{"compound": "Mg3CTe", "space_group": "Pm-3m", "system": "+2.4% biaxial strain in the (001) plane, other dimensions held", "method": "DFT (PBEsol)", "elastic strain energy [meV/atom]": 10.31, "average in-plane stress (tensile positive) [GPa]": 3.681}
{"compound": "ordered GeS0.5Te0.5", "space_group": "Pm", "system": "+1.5% shear strain between [001] and [010]", "method": "DFT-LDA", "elastic strain energy [meV/atom]": 0.205, "shear stress [GPa]": 0.185}
{"compound": "InGa2AlSb4", "space_group": "R3m", "system": "+3% uniaxial strain along [0001], other dimensions held", "method": "r2SCAN meta-GGA", "elastic strain energy [meV/atom]": 8.527, "σ_uniaxial (tensile > 0) [GPa]": 2.897}
{"compound": "ordered Ge0.9Si0.1", "space_group": "R3m", "system": "-1.5% biaxial strain in the (0001) plane", "method": "r2SCAN meta-GGA", "elastic strain energy [meV/atom]": 6.242, "average in-plane stress (tensile positive) [GPa]": -3.026}
{"compound": "LaYAl2O6", "space_group": "R32", "system": "-2.4% biaxial strain in the (0001) plane", "method": "DFT (PBE)", "elastic strain energy [meV/atom]": 18.46, "average in-plane stress (tensile positive) [GPa]": -11.57}
{"compound": "BaAgAs", "space_group": "P63/mmc", "system": "+1.5% uniaxial strain along [0001], other dimensions held", "method": "TPSS", "elastic strain energy [meV/atom]": 1.090, "σ_uniaxial (tensile > 0) [GPa]": 0.906}
{"compound": "Pb3CdS4", "space_group": "Pmmm", "system": "-1% biaxial strain in the (001) plane", "method": "DFT (PBE)", "elastic strain energy [meV/atom]": 1.790, "average in-plane stress (tensile positive) [GPa]": -1.045}
{"compound": "Zr4Nb2CN5", "space_group": "Pm", "system": "-2% biaxial strain in the (100) plane", "method": "SevenNet-l3i5 (machine-learned potential)", "elastic strain energy [meV/atom]": 13.03, "average in-plane stress (tensile positive) [GPa]": -8.949}
{"compound": "ScAlO3", "space_group": "R32", "system": "+1% biaxial strain in the (0001) plane", "method": "DFT (PBE)", "elastic strain energy [meV/atom]": 2.463, "average in-plane stress (tensile positive) [GPa]": 4.085}
{"compound": "MnFe2Co", "space_group": "P2/m", "system": "-2% biaxial strain in the (001) plane", "method": "PET-OMat-S (machine-learned potential)", "elastic strain energy [meV/atom]": 8.275, "average in-plane stress (tensile positive) [GPa]": -6.227}
{"compound": "LiHS", "space_group": "Pmc21", "system": "-2% uniaxial strain along [010]", "method": "MACE-MPA-0 (machine-learned potential)", "elastic strain energy [meV/atom]": 0.714, "σ_uniaxial (tensile > 0) [GPa]": -0.726}
{"compound": "SnS2", "system": "2D slab, +4% uniaxial strain along a shortest lattice vector, other dimensions held", "method": "MACE-MPA-0 (machine-learned potential)", "elastic strain energy [meV/atom]": 12.84, "uniaxial stress as force per unit width (positive for tension) [N/m]": 2.437}
{"compound": "Z-phase NbCrN", "system": "+1.2% biaxial strain in the (001) plane", "method": "PET-OMat-S (machine-learned potential)", "elastic strain energy [meV/atom]": 6.035, "average in-plane stress (tensile positive) [GPa]": 6.944}
{"compound": "sphalerite (ZnS)", "system": "+1.5% biaxial strain in the (001) plane", "method": "DFT (PBE)", "elastic strain energy [meV/atom]": 1.726, "average in-plane stress (tensile positive) [GPa]": 1.229}
{"compound": "Mn3Fe3Sn2", "space_group": "P-6m2", "system": "-0.5% biaxial strain in the (0001) plane", "method": "SevenNet-l3i5 (machine-learned potential)", "elastic strain energy [meV/atom]": 0.593, "average in-plane stress (tensile positive) [GPa]": -1.414}
{"compound": "TbCo2Ni3", "space_group": "Cmmm", "system": "-1% biaxial strain in the (100) plane", "method": "PET-OMat-S (machine-learned potential)", "elastic strain energy [meV/atom]": 2.051, "average in-plane stress (tensile positive) [GPa]": -2.465}